Calculated properties

orthorhombic WMoCo₂ in Cmmm was studied in DFT-r2SCAN, where its electron-phonon coupling constant λ equals 0.270 and its electrons' mean free path at 300 K equals 12.25 nm.
Within DFT-r2SCAN, monoclinic Ru₂Ti₂CN in Pm (remark: doubtful) is found to have an electron-phonon coupling constant λ of 0.761 and an electrons' mean free path at 300 K of 1.462 nm.
Within DFT-r2SCAN, orthorhombic NbWB₂ in Pmc2₁ is found to have an electron-phonon coupling constant λ of 0.696 and an electrons' mean free path at 300 K of 5.509 nm.
Within DFT-r2SCAN, TaNbGe2Si2 in Amm2 is found to have an electron-phonon coupling constant λ of 0.304 and an electrons' mean free path at 300 K of 12.38 nm.